{"formula": "AcPd2F8", "sg": "Immm", "xc": "r2SCAN", "nearest neighbours (Pd–F) [Å]": 1.93, "nearest neighbours (Ac–F) [Å]": 2.48}
{"formula": "Sr2Mg12Pd7", "sg": "P-6", "xc": "r2SCAN", "nearest neighbours (Mg–Pd) [Å]": 2.60, "nearest neighbours (Sr–Pd) [Å]": 3.34}
{"formula": "Ba4Au3S", "sg": "Pm", "xc": "r2SCAN", "nearest neighbours (Au–Au) [Å]": 3.02, "nearest neighbours (Ba–S) [Å]": 3.13, "nearest neighbours (Ba–Au) [Å]": 3.27}
{"formula": "Mg2CoPd9", "sg": "P4/mmm", "xc": "r2SCAN", "nearest neighbours (Co–Pd) [Å]": 2.71, "nearest neighbours (Pd–Pd) [Å]": 2.71, "nearest neighbours (Mg–Pd) [Å]": 2.76}
{"formula": "NbMo2Te2Se4", "sg": "P3m1", "xc": "r2SCAN+rVV10", "nearest neighbours (Mo–Se) [Å]": 2.55, "nearest neighbours (Nb–Te) [Å]": 2.78}
{"formula": "FrPtIO6", "sg": "P312", "xc": "r2SCAN", "nearest neighbours (I–O) [Å]": 1.91, "nearest neighbours (Pt–O) [Å]": 2.01, "nearest neighbours (Fr–O) [Å]": 3.11}
{"formula": "NaFeP2O7", "sg": "P21/c", "xc": "r2SCAN+U", "nearest neighbours (P–O) [Å]": 1.50, "nearest neighbours (Fe–O) [Å]": 1.95, "nearest neighbours (Na–O) [Å]": 2.38}
{"formula": "SrCo3(PO4)3", "sg": "Imma", "xc": "r2SCAN+U", "nearest neighbours (P–O) [Å]": 1.52, "nearest neighbours (Co–O) [Å]": 1.95, "nearest neighbours (Sr–O) [Å]": 2.64}
{"formula": "BaMg4Au", "sg": "Pmma", "xc": "r2SCAN", "nearest neighbours (Mg–Au) [Å]": 2.69, "nearest neighbours (Ba–Au) [Å]": 3.36}
{"formula": "Rb6SnF12", "sg": "R-3", "xc": "r2SCAN", "nearest neighbours (Sn–F) [Å]": 1.98, "nearest neighbours (F–F) [Å]": 2.37, "nearest neighbours (Rb–F) [Å]": 2.72}
{"formula": "Eu3P2S8", "sg": "R-3c", "xc": "r2SCAN+rVV10", "nearest neighbours (P–S) [Å]": 2.05, "nearest neighbours (Eu–S) [Å]": 2.89}
{"formula": "Y2Ni4GeSb3", "sg": "P-4m2", "xc": "r2SCAN", "nearest neighbours (Ni–Ge) [Å]": 2.45, "nearest neighbours (Ni–Sb) [Å]": 2.45, "nearest neighbours (Y–Sb) [Å]": 3.24}